DFT results

When TlAgSn2Cl6 [P1] is calculated with r2SCAN+rVV10, the volume per atom is 27.9 A^3/atom.
We ran r2SCAN+rVV10 shifted to the HSE06 gap on Rb₂TeBr₄F₂ [C2/m] and found that its refractive index n (λ → ∞) is 2.04, its electronic contribution to the dielectric constant is 4.16, its index of refraction at 589 nm is 2.20, its double refraction at long wavelengths is 0.503, its birefringence Δn at 589 nm is 0.710 and its reciprocal dispersive power is 7.3.
When V₂MoFe [P4/mmm] is calculated with r²SCAN, the CIE L* is 82, the a* (CIELAB colour) is -2, the CIE b* is 1 and the chroma C* is 2.
We ran r2SCAN+U on MnCrTeO6 [C2/c] and found that its hole mass mh at 13 degrees from [101] is 3.8 m₀, its hole effective mass along b is 4.0 m₀ and its hole mass mh at 19 degrees from [101̄] is 5.4 m₀.
We ran r2SCAN+rVV10 on BaNpCl₆ [R3̄] and found that its E_above_hull is 30 meV atom⁻¹, its atomisation energy per atom is 4.35 eV per atom, its ρ is 3.83 g/cc and its DFT+SOC formation energy is -2.470 eV per atom.
We ran r²SCAN on Ti₂Co₃Al [Cmmm] and found that its elastic stiffness C11 is 319 GPa, its elastic stiffness C12 is 90.7 GPa, its elastic stiffness C13 is 107 GPa, its elastic stiffness C22 is 318 GPa, its elastic stiffness C23 is 111 GPa and its elastic stiffness C33 is 294 GPa.
When Sr₂Pt₄P₃ [I4̄m2] is calculated with r²SCAN, the interband contribution to ε2 at 3 eV is 11 and the interband contribution to ε2 at 5 eV is 6.7.
When Mg3Ta2O8 [C2/c] is calculated with r²SCAN, the mean Bader atomic volume of magnesium is 5.2 Å^3, the mean Bader atomic volume of tantalum is 9.1 Å^3 and the mean Bader atomic volume of oxygen is 15.8 Å^3.